| Crystal | Space group | Case | Functional | Remark | Result |
|---|---|---|---|---|---|
| a-InZnO (In:Zn = 1:5) | - | In atom (with a share of the trapped electrons; neighbours O at 2.16, 2.18, 2.18 and 2.29 Å; nearest metal Zn at 2.65 Å; 2.1 Å from the defect) at an O vacancy holding one H (charge -1; as H on metal; the missing O was bonded to 1 In and 3 Zn; nearest metals Zn at 1.6 Å, Zn at 1.9 Å, In at 2.1 Å, Zn at 2.5 Å and Zn at 3.1 Å) | LAK ΔSCF on r2SCAN geometries | not checked against measurements; a learned potential made the glass; it may ionize in a larger cell; metals trap two of the electrons, and in HSE06 such forms are almost never as stable as charge +1; without the cell's charged background, about 0.2 eV higher per unit of positive charge | core-level In 3d binding-energy shift (relative to its element's mean in the defect-free film) -0.66 eV |
| Ti₂CN | I4₁/amd, tetragonal | V_Ti–O complex, O with 5 NN Ti, host C off-site, incl. E_f(V_Ti) relative to pure Ti, O uptake from H₂O giving off H₂ | PBEsol on rescaled r2SCAN geometries | not checked against measurements | solution energy (without zero-point energy) 4.74 eV; solution energy (with zero-point energy from r2SCAN) 4.52 eV |
| amorphous In-Ga-Zn-O (In:Ga:Zn = 1:2:1) | - | O atom (bonded to 2 In and 1 Ga; 2.96 Å from the defect) at interstitial H (charge -1; as H on metal; nearest metals In at 1.7 Å, Ga at 1.8 Å, Ga at 2.5 Å, Zn at 3.1 Å and Ga at 3.4 Å) | LAK on r2SCAN geometries | such values missed their lab check; a learned potential made the glass; usually not the lowest form at this charge; includes a lasting rearrangement of the glass | quadrupole coupling C_Q of ¹⁷O 4.37 MHz |
| MgO (100) surface, no adsorbates | - | reaction MgCl2(THF)2* + 2 H* (on O) → Mg vacancy holding 2 H + MgCl2(THF)2(g) at a top Mg atom (originally bonded to 5 O), surface area of 1.41 nm² per cell | ωB97M-V//r2SCAN+rVV10 | not checked against measurements; a state may be metastable | desorption energy of the etch product 2.56 eV |
| bare (001) surface of monoclinic HfO₂ | - | surface Hf atom (bonded to 5 O and H, and to C of the adsorbate; 0.8 Å below the adsorbate-free surface's top heavy atom) beside intact adsorbed GaMe3, θ = 0.95 nm⁻² | HSE06 ΔSCF on r2SCAN+rVV10 geometries | its lab check passed, but had no case like this; the surface is metastable, as it has a lower form; less sure for a transition metal in a compound | core-level Hf 4f7/2 binding-energy shift (relative to the substrate's own line) 0.04 eV |
| diffusion of the pair of substitutional Zr and a vacancy on Si sites along the (112)[1-10] symmetric tilt grain boundary in C11b WSi2 | - | - | DFT-r2SCAN | not checked against measurements | migration barrier (along [1-10]) 4.40 eV; migration barrier (along [11-1]) 5.14 eV; migration barrier in the easiest direction minus the bulk's 2.64 eV; migration barrier in the easiest direction minus the bulk's, plus the segregation energy -0.56 eV |
| polar Pca2₁ ZrO₂ with cation-site fractions of 6.25% Mg and 6.25% W | - | fully relaxed Zr₂₈Mg₂W₂O₆₄ supercell, one special quasi-random structure | DFT-PBEsol | - | mean static permittivity (at fixed strain) 27.3; static permittivity along the long axis a (at fixed strain) 22.9; static permittivity along b (at fixed strain) 29.6; static permittivity along the polar axis c (at fixed strain) 29.3 |
| the reaction TiI* → Ti* + I* on Al-terminated γ-TiAl(110) precovered with 17.5 Al per nm² | - | 1.37 nm² cell | optB88-vdW//rev-vdW-DF2 | the same calculation in rev-vdW-DF2 missed its lab check on clean surfaces' barriers | activation barrier from the adsorbed reactant 0.93 eV; reverse activation barrier from the separately adsorbed products 0.27 eV; energy of the transition state less that on the clean surface, both relative to the gas 0.18 eV |
| untwisted (0°) bilayer of MgCl₂ atop ZrS₂ with the bottom-to-top stacking sequence AbC BcA | - | stacking written from the bottom layer up, anion sites capitalized, lattice mismatch fully accommodated by strain | DFT (LDA) | not checked against measurements | computed band gap 0.88 eV |
| β-Si₃N₄(0001) surface with 6.0 NH₂/nm² and 6.0 NH/nm² | - | reaction Si-N-H* + TaCl5 → Si-N-TaCl4* + HCl (next cycle's ligand exchange; following N-H* + SiCl4 → N-SiCl3* + HCl and then N-SiCl3* + NH3 → N-SiCl2(NH2)* + HCl and then N-SiCl2(NH2)* + NH3 → N-SiCl(NH2)2* + HCl and then N-SiCl(NH2)2* + NH3 → N-Si(NH2)3* + HCl; the grafted Si is bonded to one NH of the surface), in-plane supercell area of 1.50 nm² | HSE06-D3(BJ)//r2SCAN+rVV10 | not checked against measurements | adsorption energy before reaction (negative if bound) -1.92 eV; reaction energy (from the separated reactants to the separated products) -0.80 eV; reaction energy (from the separated reactants to the separated products, at the best site found) -0.96 eV; reaction energy (from the separated reactants to the adsorbed products, before desorption) -1.17 eV; desorption energy of the gaseous product 0.37 eV |
| fluorite CaF₂ | - | substitutional Co on the Ca site | DD-RSH-CAM | this charge state isn't settled | distance from the Co atom to its nearest neighbour, F (charge +3) 1.77 Å; displacement of the Co atom from the lattice site (charge +3) 0.40 Å; distance from the Co atom to its nearest neighbour, F (charge +2) 1.78 Å; displacement of the Co atom from the lattice site (charge +2) 0.54 Å; distance from the Co atom to its nearest neighbour, F (charge +1) 1.84 Å; displacement of the Co atom from the lattice site (charge +1) 0.20 Å |
| α-cristobalite SiO₂(101) at 4.9 NH₂/nm² | - | etch step (*O)3Si(NH2) + HF(g) → (*O)2SiF(NH2) + *OH (HF breaking the Si-O back bond, with a neighbouring group of the surface as the proton's relay), simulation cell of 1.63 nm² | HSE06-D3(BJ)//r2SCAN+rVV10 with a CCSD(T) cluster correction | not checked against measurements; the surface is metastable, as it has a lower form | adsorption energy before reaction (negative if bound) -0.68 eV; reaction energy (from the separated reactants to the product) -0.16 eV |